[PET-MAD-S 1.6 (machine-learned potential)] Hf3Zr2N5 (space group C2/m), neutral Vac_N defect (next to 2 Hf and 4 Zr), 30-atom cell, from the pure elements: energy of formation = 3.10 eV